Mg1 N2 Ti1 (R-3m), (0001) in-plane biaxial strain of +1%
functional: PET-OMAD-S (machine-learned potential)
V/N: 10 A^3/atom

Ca1 Ge1 Pt1 Si2 (I4mm), at the lattice parameters of CaNiGeSi2
functional: DFT-r2SCAN
electronic density of states near the Fermi level (within about 0.2 eV): 0.232 states/eV per atom

lithium oxide (P42/mnm), -3.6% biaxial strain parallel to (110), zero out-of-plane strain
functional: r2SCAN+D3(BJ)-ATM
static εr: 7
measured: unstrained Li2O (Fm-3m): static permittivity 6 (at 7-15 GHz, before irradiation, microwave cavity perturbation)

Ga2 In1 Sb3 (I-4m2)
functional: DFT-PBEsol
remark: without LO-TO splitting
highest phonon wavenumber at q = 0 (without LO–TO splitting): 210 1/cm

LaCuSnS3 (P21/m), -1% biaxial strain in the (001) plane
functional: DFT-HSE06
calculated electronic band gap: 1.9 eV

Cd3 Hg1 S1 Te3 (R3m)
functional: PET-OMat-S (machine-learned potential)
minimum optical phonon frequency ω_min at the Γ point (imaginary modes negative): 21.67 1/cm

F1 H2 Na3 (P-3m1)
functional: DFT-HSE06
calculated electronic band gap: 4.8 eV

Al5 Ir3 (P2/m)
functional: DFT-PBEsol
remark: without LO-TO splitting
highest phonon wavenumber at q = 0 (without LO–TO splitting): 440 1/cm